First-principles data

| compound | space group | system | theory | mean atomic volume [Å^3/atom] |
|---|---|---|---|---|
| AgAu | Pmma | 3 + 3 superlattice | SevenNet-l3i5 (machine-learned potential) | 18 |